The reaction O-H* + Ru(tmm)(CO)3 → O-Ru(CO)3(tmm·H)* (Ru(tmm)(CO)3 = tricarbonyl(trimethylenemethane)ruthenium) at a full inhibitor layer of (dimethylamino)trimethylsilane (bound by SiMe3(NMe2) + H* → SiC3H9* + C2H7N; 2.7 per nm²) on amorphous WO3 slab with a surface OH density of 4.1 per nm², modeling the native oxide on tungsten (surface cell area 1.46 nm²) was studied in r2SCAN+rVV10 (remark: not checked against measurements; a higher saddle may lie on the way; one patch of a glass that a learned potential made), where its transition-state energy (relative to the separated reactants) equals 2.42 eV, its activation barrier (from the adsorbed state) equals 2.89 eV and its shift of the transition-state energy by the inhibitor (inhibited less uninhibited surface, each at its best site) equals 2.20 eV. Within optB88-vdW//r2SCAN+rVV10, the reaction Mo(NMe2)4 → Mo(NMe2)3* + NMe2* (opening one of the surface's Si-Si bonds; Mo(NMe2)4 = tetrakis(dimethylamido)molybdenum) on H-passivated Si(100)-2×1 with each dimer atom bonded to one H (surface cell area 1.18 nm²) (remark: r2SCAN+rVV10 missed its lab check on barriers; a higher saddle may lie on the way; a structure isn't fully relaxed; an unconfirmed saddle) is found to have a transition-state energy (relative to the separated reactants) of 0.08 eV.